DFT results

Within r2SCAN, the (11-20) surface of Ir2PdNi (R-3m) (8.1 Å film) is found to have an E_surf of 2.56 J/m².
Within optB88-vdW, the (010) surface of Si3CSn2 (Cm) (3.8 Å film) (remark: doubtful: it includes the strain energy of another functional's geometry) is found to have an E_surf of 0.83 J/m².
Within PBEsol, the (110) surface of HfRhCuAl (F-43m) (8.8 Å film) is found to have an E_surf of 1.83 J/m².
Within r2SCAN+SOC, the (101) surface of Sc5Au4In (P4/mmm) (6.6 Å film) (remark: doubtful: it includes the strain energy of another functional's geometry) is found to have an E_surf of 1.44 J/m².
Within r2SCAN+SOC, a (100) slab of TiW₄ (I4/m, No. 87) (10.6 Å thick layer) is found to have an E_surf of 3.59 J/m².
Within SevenNet-0 (machine-learned potential), a (101) slab of Hf₄SnGe (P4/mcc, No. 124) (4.2 Å thick layer) is found to have an E_surf of 1.49 J/m².
A (110) slab of RuPtNi₂ (P4/mmm, No. 123) (7.4 Å thick layer) was studied in LDA (remark: doubtful: it includes the strain energy of another functional's geometry), where its E_surf equals 2.87 J/m².
Within SevenNet-0 (machine-learned potential), a (112̄0) slab of Co₃Ni₂ (R3̄m, No. 166) (3.7 Å thick layer) is found to have an E_surf of 2.44 J/m².
Within r2SCAN, the (010) surface of In3BiTe (P21/m) (4.7 Å film) (remark: doubtful: it includes the strain energy of another functional's geometry) is found to have an E_surf of 0.17 J/m².
Within r2SCAN, a (010) slab of Sr₂Ni₂As₂N (C2/m, No. 12) (5.9 Å thick layer) is found to have an E_surf of 1.06 J/m².
The (110) surface of YInBi2 (P4/mmm) (8.8 Å film) was studied in PET-OMat-S (machine-learned potential), where its E_surf equals 0.42 J/m².
Within PBEsol, a (110) slab of Ti₅Ru₄Al (P4/mmm, No. 123) (8.7 Å thick layer) is found to have an E_surf of 2.51 J/m².
A (100) slab of Lu₂Ni₂In (P4/mbm, No. 127) (3.6 Å thick layer) was studied in optB88-vdW (remark: doubtful: it includes the strain energy of another functional's geometry), where its E_surf equals 1.45 J/m².
Within LDA, a (110) slab of RhNiCu₄ (P4/mmm, No. 123) (3.6 Å thick layer) is found to have an E_surf of 2.62 J/m².
A (010) slab of Ba₃IrO₆ (C2/m, No. 12) (6.0 Å thick layer) was studied in HSE06 (remark: not the ground state; doubtful: it includes the strain energy of another functional's geometry), where its E_surf equals 0.59 J/m².
Within HSE06, a (110) slab of La₂Rh₂Ga (Cmce, No. 64) (7.6 Å thick layer) (remark: doubtful: it includes the strain energy of another functional's geometry) is found to have an E_surf of 1.12 J/m².
A (0001) slab of MgAg₃ (P6₃/mmc, No. 194) (7.1 Å thick layer) was studied in BEEF-vdW (remark: doubtful: it includes the strain energy of another functional's geometry), where its E_surf equals 0.75 J/m².
Within HSE06, a (100) slab of Sn₃Sb₂As (I4/mmm, No. 139) (8.5 Å thick layer) (remark: doubtful: it includes the strain energy of another functional's geometry) is found to have an E_surf of 0.33 J/m².
Within r2SCAN, a (110) slab of V₃W₅ (P4/mmm, No. 123) (10.9 Å thick layer) is found to have an E_surf of 3.30 J/m².
The (010) surface of Ni2Zr3Ge4 (C2/m) (8.0 Å film) was studied in HSE06 (remark: doubtful: it includes the strain energy of another functional's geometry), where its E_surf equals 1.65 J/m².
The (001) surface of CoPtSi2 (P21) (9.4 Å film) was studied in MACE-MPA-0 (machine-learned potential), where its E_surf equals 1.25 J/m².
Within PBEsol, a (001) slab of Fe₆CoPd₅ (Immm, No. 71) (16.8 Å thick layer) is found to have an E_surf of 2.06 J/m².
Within r2SCAN+D3(BJ)-ATM+SOC, a (001) slab of Ba₂PN₃ (P1̄, No. 2) (12.5 Å thick layer) (remark: doubtful: it includes the strain energy of another functional's geometry) is found to have an E_surf of 0.99 J/m².
Within r2SCAN, a (001) slab of Sr₂TcO₄ (I4/mmm, No. 139) (6.4 Å thick layer) is found to have an E_surf of 0.83 J/m².